Computed values

formula & symmetry & system & theory & remark & result \\
\hline
SrCa2Pd2 & P4/mbm & neutral Pd vacancy, 30-atom cell & HSE06 & - & electronic density of states near the Fermi level (within about 0.4 eV) 0.409 states/eV per atom \\
BaLaZn4 & P6/mmm & Ca substituting for Ba, 25% Ca & r2SCAN+SOC & - & electronic density of states near the Fermi level (within about 0.4 eV) 0.683 states/eV per atom \\
Fe$_2$Pt$_4$Ni$_3$ & C2/m & - & PBEsol & - & volume per atom 12.9 Å^3/atom \\
(1 0 0) LaRh$_2$B$_2$N surface & I4/mmm & slab thickness = 7.7 Å & r2SCAN & doubtful & electronic density of states near the Fermi level (within about 0.2 eV) 0.306 states/eV per atom \\
Ba$_2$CuF$_6$ & Cmce & neutral missing fluorine atom (3-fold site), 36-atom supercell, referenced to the pure elements & SevenNet-l3i5 (machine-learned potential) & - & E$_{form}$ 3.25 eV \\
Fe3Al2B2 & Cmmm & (100) surface, 5.8 Å film & HSE12 & doubtful: the cells may differ in a second way, such as a distortion that only some of them made, so their differences needn't come from the stated change & E$_{vac}$ − E$_F$ 4.14 eV \\
Cs2PbCrCl6 & I4/m & Bi substituting for Pb, 1 in 4 & r2SCAN & doubtful: it includes the strain energy of another functional's geometry & substitution energy 1.44 eV \\
Cd3Hg2S5 & Imm2 & - & Stillinger-Weber (force field) & - & Debye temperature (elastic) 269.8 K \\
(1 1 0) CrMn$_2$Ga surface & P4/mmm & slab thickness = 6.0 Å & r2SCAN & doubtful & calculated band-gap energy 0.00 eV \\
Ca$_2$CuFeO$_3$S & - & (100)-oriented film, approx. thickness 8 Å, Mn instead of the outermost Fe & HSE06 & - & ionization potential 4.07 eV \\
Be$_2$CdZn$_2$Se$_5$ & R3m & neutral missing selenium atom (next to 4 Zn), cell size N$_{atoms}$ = 40 & r2SCAN0+SOC & - & calculated largest energy gap near the Fermi level 2.688 eV; calculated energy gap between occupied and unoccupied states 2.688 eV \\
LaPd$_2$Ga & R$\bar{3}$m & - & r2SCAN & - & volume per atom 20.7 Å^3/atom \\
Cd3Hg2SeTe4 & Imm2 & (100) surface, 6.8 Å film & vdW-DF3-opt2 & - & CBM depth below vacuum 4.39 eV \\
Au2N4TeSe & P1 & - & rev-vdW-DF2 & doubtful & conduction-band effective mass 0.80 mₑ \\
Fe2CoPdNi2 & C2/m & (100) surface, 3.8 Å film & r2SCAN & - & surface energy γ 2.26 J/m² \\
(1 0 0) CsRbCaCl$_4$ surface & I4mm & slab thickness = 8.0 Å & HSE06 & - & calculated band-gap energy 5.59 eV \\
Zr$_4$Co$_7$Ge$_3$Si$_3$ & R3m & neutral cobalt-on-zirconium antisite (13-fold site), cell size N$_{atoms}$ = 34 & optPBE-vdW & - & electronic density of states near the Fermi level (within about 0.4 eV) 0.551 states/eV per atom; spin polarisation in the vicinity of the Fermi level -4.18 %; total magnetic moment per cell 2.602 μB; maximum atom-resolved spin moment 1.381 μB \\
TaMo$_2$C & - & (11$\bar{2}$0)-oriented film, approximately 8 Å thick, indexed in the ordered unit cell, with W on the outermost Mo sites & r2SCAN & - & electronic density of states near the Fermi level (within about 0.2 eV) 0.717 states/eV per atom \\
Ti$_3$AgCu$_4$ & Pmm2 & neutral missing titanium atom (next to 2 Ag, 7 Cu and 3 Ti), cell size N$_{atoms}$ = 32 & PBEsol & - & electronic density of states near the Fermi level (within about 0.4 eV) 0.846 states/eV per atom \\
InSbTe$_3$ & Pnma & two-dimensional crystal, 1-layer & r2SCAN+D3(BJ) & - & CBM depth below vacuum 4.15 eV \\
Fe2Ru4MgGa & P4/mmm & - & PBEsol & - & net magnetic moment μ 0.67 μB per atom \\
Al$_6$P$_2$As$_3$Sb & P3m1 & sulfur incorporated on the arsenic sublattice (site 3 of 3), substituted fraction x = 1/9 & r2SCAN+D3(BJ)-ATM & - & substitution energy 0.40 eV \\
SrS (strontium monosulfide) & - & (001)-oriented film, approx. thickness 15 Å, Zn instead of the outermost Sr & PBEsol & - & CBM depth below vacuum 6.25 eV \\
MgCu2SiTe2S2 & Pmn21 & - & r2SCAN & - & conduction-band effective mass 0.25 mₑ \\
(0 0 1) Ba$_2$AgO$_4$ surface & I4/mmm & slab thickness = 12.9 Å & r2SCAN & - & E$_{vac}$ − E$_F$ 3.52 eV \\
epsilon-titanium(II) oxide & - & - & HSE06 & - & electronic density of states near the Fermi level (within about 0.4 eV) 0.079 states/eV per atom \\
Co11PbSi4 & Pm-3m & - & LDA & - & electronic density of states near the Fermi level (within about 0.4 eV) 1.252 states/eV per atom; spin polarisation in the vicinity of the Fermi level -50.02 %; C$_{11}$ 206.1 GPa; C$_{12}$ 242.7 GPa; C$_{44}$ 71.03 GPa; frequency of the highest optical mode at Γ in the computed cell 379.5 cm⁻¹ \\
(1 0 1) Fe$_8$Si surface & I4/mmm & slab thickness = 9.3 Å & HSE06 & - & calculated band-gap energy 0.00 eV \\
BaLaTi$_2$N$_5$ & P4/mmm & - & r2SCAN+rVV10 & - & electronic density of states near the Fermi level (within about 0.4 eV) 0.486 states/eV per atom \\
Cu$_2$CdGeSe$_4$ (copper cadmium germanium selenide) & Fmm2 & - & PET-OMat-S (machine-learned potential) & - & volume per atom 23.9 Å^3/atom \\
In4P2AsSb & Pmm2 & Ge substituting for P (site 3 of 3), 1 in 8 & r2SCAN & doubtful & total magnetic moment per cell 0.490 μB; maximum atom-resolved spin moment 0.090 μB \\
(1 0 0) Ag$_5$Se$_2$S surface & Imm2 & slab thickness = 6.6 Å & PBEsol & doubtful: the cells may differ in a second way, such as a distortion that only some of them made, so their differences needn't come from the stated change & E$_{vac}$ − E$_F$ 5.46 eV \\